Simulation summary

* Sn2GaMgBa (space group I-4m2): PET-MAD-S 1.6 (machine-learned potential) elastic constant C44 4.87 GPa, Poisson's ratio (Hill average) 0.405, longitudinal speed of sound in a polycrystal 3.117 km/s, transverse speed of sound in a polycrystal 1.244 km/s, elastic Debye temperature 137.2 K
* Fr2NaTlF6 (space group Fm-3m): LDA+SOC elastic constant C44 21.77 GPa, Poisson's ratio (Hill average) 0.294, longitudinal speed of sound in a polycrystal 3.186 km/s, transverse speed of sound in a polycrystal 1.722 km/s, elastic Debye temperature 220.7 K
* W2Si3C5 (space group R3m): PET-OMAD-S (machine-learned potential) elastic constant C44 61.25 GPa, Poisson's ratio (Hill average) 0.322, longitudinal speed of sound in a polycrystal 6.832 km/s, transverse speed of sound in a polycrystal 3.503 km/s, elastic Debye temperature 521.4 K
* Pt2TiMg (space group P4/mmm): PET-OMat-S (machine-learned potential) elastic constant C44 80.86 GPa, Poisson's ratio (Hill average) 0.330, longitudinal speed of sound in a polycrystal 4.013 km/s, transverse speed of sound in a polycrystal 2.023 km/s, elastic Debye temperature 268.9 K
* CuSrN (space group P4_2/mmc): MACE-MPA-0 (machine-learned potential) elastic constant C44 27.54 GPa, Poisson's ratio (Hill average) 0.297, longitudinal speed of sound in a polycrystal 4.925 km/s, transverse speed of sound in a polycrystal 2.648 km/s, elastic Debye temperature 338.7 K
* ScAu4Zn3 (space group P4/mmm): PET-OMAD-S (machine-learned potential) elastic constant C44 45.70 GPa, Poisson's ratio (Hill average) 0.405, longitudinal speed of sound in a polycrystal 3.417 km/s, transverse speed of sound in a polycrystal 1.366 km/s, elastic Debye temperature 182.1 K
* Sn2TeSe6 (space group P-31m): rVV10 elastic constant C44 9.73 GPa, highest zone-centre vibration of the computed cell 218.5 cm⁻¹, Poisson's ratio (Hill average) 0.300
* Ga3SbN3As (space group P3m1): MACE-MPA-0 (machine-learned potential) elastic constant C44 7.86 GPa, Poisson's ratio (Hill average) 0.335
* SrIr2Si2 (space group I4/mmm): PET-OMAD-S (machine-learned potential) elastic constant C44 87.65 GPa, Poisson's ratio (Hill average) 0.201, longitudinal speed of sound in a polycrystal 4.780 km/s, transverse speed of sound in a polycrystal 2.926 km/s, elastic Debye temperature 370.5 K
* NiZrTi (space group I4mm): SevenNet-0 (machine-learned potential) elastic constant C44 23.68 GPa, Poisson's ratio (Hill average) 0.413, longitudinal speed of sound in a polycrystal 4.660 km/s, transverse speed of sound in a polycrystal 1.793 km/s, elastic Debye temperature 236.3 K
* MgPb3SnTe5 (space group R3m): PET-OMAD-S (machine-learned potential) elastic constant C44 34.83 GPa, Poisson's ratio (Hill average) 0.287, longitudinal speed of sound in a polycrystal 3.026 km/s, transverse speed of sound in a polycrystal 1.653 km/s, elastic Debye temperature 174.0 K
* Nb3Ti3C4Si2 (space group P3m1): PET-OMAD-S (machine-learned potential) elastic constant C44 163.9 GPa, Poisson's ratio (Hill average) 0.247, longitudinal speed of sound in a polycrystal 7.708 km/s, transverse speed of sound in a polycrystal 4.465 km/s, elastic Debye temperature 639.0 K
* HfMgAs2 (space group R-3m): SevenNet-l3i5 (machine-learned potential) elastic constant C44 28.58 GPa, Poisson's ratio (Hill average) 0.312, longitudinal speed of sound in a polycrystal 4.141 km/s, transverse speed of sound in a polycrystal 2.165 km/s, elastic Debye temperature 263.1 K
* AlGaSc2N4 (space group P3m1): SevenNet-l3i5 (machine-learned potential) elastic constant C44 48.57 GPa, Poisson's ratio (Hill average) 0.335, longitudinal speed of sound in a polycrystal 7.806 km/s, transverse speed of sound in a polycrystal 3.888 km/s, elastic Debye temperature 554.1 K
* ordered In0.5Ga0.5Se (space group R3m): PET-OMAD-S (machine-learned potential) elastic constant C44 21.71 GPa, Poisson's ratio (Hill average) 0.314, longitudinal speed of sound in a polycrystal 3.382 km/s, transverse speed of sound in a polycrystal 1.761 km/s, elastic Debye temperature 207.4 K
* Hg3ZnSeTe3 (space group R3m): GGA-PBEsol elastic constant C44 13.63 GPa, Poisson's ratio (Hill average) 0.349, longitudinal speed of sound in a polycrystal 2.968 km/s, transverse speed of sound in a polycrystal 1.430 km/s, elastic Debye temperature 151.7 K
* AlAgHg2S4 (space group I-42m): PET-OMAD-S (machine-learned potential) elastic constant C44 23.15 GPa, Poisson's ratio (Hill average) 0.374, longitudinal speed of sound in a polycrystal 3.809 km/s, transverse speed of sound in a polycrystal 1.707 km/s, elastic Debye temperature 201.9 K
* LiGaC (space group F-43m): WC elastic constant C44 105.2 GPa, Poisson's ratio (Hill average) 0.143, longitudinal speed of sound in a polycrystal 7.840 km/s, transverse speed of sound in a polycrystal 5.061 km/s, elastic Debye temperature 758.7 K
* Sc3CuAs2Te2 (space group P-4m2): SevenNet-l3i5 (machine-learned potential) elastic constant C44 7.24 GPa, Poisson's ratio (Hill average) 0.429, longitudinal speed of sound in a polycrystal 3.520 km/s, transverse speed of sound in a polycrystal 1.238 km/s, elastic Debye temperature 135.1 K
* Ni2PtMo (space group I-4m2): MACE-MPA-0 (machine-learned potential) elastic constant C44 136.2 GPa, Poisson's ratio (Hill average) 0.329, longitudinal speed of sound in a polycrystal 5.660 km/s, transverse speed of sound in a polycrystal 2.860 km/s, elastic Debye temperature 404.1 K
* CoTi3Zr3Se2 (space group P-62m): SevenNet-0 (machine-learned potential) elastic constant C44 44.01 GPa, Poisson's ratio (Hill average) 0.400, longitudinal speed of sound in a polycrystal 4.471 km/s, transverse speed of sound in a polycrystal 1.825 km/s, elastic Debye temperature 236.6 K
* PdRuZr2 (space group Fm-3m): optB88-vdW elastic constant C44 46.65 GPa, Poisson's ratio (Hill average) 0.408, longitudinal speed of sound in a polycrystal 4.813 km/s, transverse speed of sound in a polycrystal 1.896 km/s, elastic Debye temperature 243.6 K
* Al3P2As (space group P6_3mc): PET-MAD-S 1.6+D3(BJ) (machine-learned potential) elastic constant C44 37.18 GPa, Poisson's ratio (Hill average) 0.259, Vickers hardness (empirical estimate) 6.875 GPa, longitudinal speed of sound in a polycrystal 6.991 km/s, transverse speed of sound in a polycrystal 3.987 km/s, elastic Debye temperature 477.8 K
* BaSrZn2SiGa (space group P3m1): GGA-PBEsol elastic constant C44 26.49 GPa, resistivity times mean free path, ρλ (mean over directions) 20.19 10⁻¹⁶ Ω m², resistivity times mean free path, ρλ (in the basal plane) 14.91 10⁻¹⁶ Ω m², Poisson's ratio (Hill average) 0.272, longitudinal speed of sound in a polycrystal 3.966 km/s, transverse speed of sound in a polycrystal 2.219 km/s
* Ru2BaO6 (space group P-31m): SevenNet-l3i5 (machine-learned potential) elastic constant C44 26.96 GPa, Poisson's ratio (Hill average) 0.340, longitudinal speed of sound in a polycrystal 4.816 km/s, transverse speed of sound in a polycrystal 2.373 km/s, elastic Debye temperature 320.1 K
* ScTiFe4 (space group F-43m): GGA-PBEsol (remark: doubtful) elastic constant C44 93.63 GPa, largest spin moment on one atom 1.668 μB, Poisson's ratio (Hill average) 0.289, longitudinal speed of sound in a polycrystal 6.214 km/s, transverse speed of sound in a polycrystal 3.386 km/s, elastic Debye temperature 480.4 K
* KCs2OBr (space group P4/mmm): SevenNet-l3i5 (machine-learned potential) elastic constant C44 7.02 GPa, Poisson's ratio (Hill average) 0.302, longitudinal speed of sound in a polycrystal 2.690 km/s, transverse speed of sound in a polycrystal 1.434 km/s, elastic Debye temperature 142.7 K
* CdLiRbF6 (space group P312): PET-MAD-S 1.6 (machine-learned potential) elastic constant C44 13.43 GPa, Poisson's ratio (Hill average) 0.302, longitudinal speed of sound in a polycrystal 3.418 km/s, transverse speed of sound in a polycrystal 1.820 km/s, elastic Debye temperature 235.1 K
* BaBi (space group P-6m2): GGA-PBEsol elastic constant C44 17.08 GPa, Poisson's ratio (Hill average) 0.295, longitudinal speed of sound in a polycrystal 2.662 km/s, transverse speed of sound in a polycrystal 1.434 km/s, elastic Debye temperature 135.2 K
* Zn3CuCa2 (space group R-3m): PET-MAD-S 1.6 (machine-learned potential) elastic constant C44 25.91 GPa, Poisson's ratio (Hill average) 0.296, longitudinal speed of sound in a polycrystal 4.262 km/s, transverse speed of sound in a polycrystal 2.295 km/s, elastic Debye temperature 285.7 K
* Ag2Ni (space group I4/mmm): BEEF-vdW elastic constant C44 54.52 GPa, Poisson's ratio (Hill average) 0.355, longitudinal speed of sound in a polycrystal 3.833 km/s, transverse speed of sound in a polycrystal 1.818 km/s, elastic Debye temperature 242.0 K
* SnFeCo2 (space group P4/mmm): PET-OMat-S (machine-learned potential) elastic constant C44 96.61 GPa, Poisson's ratio (Hill average) 0.343, longitudinal speed of sound in a polycrystal 4.913 km/s, transverse speed of sound in a polycrystal 2.401 km/s, elastic Debye temperature 337.3 K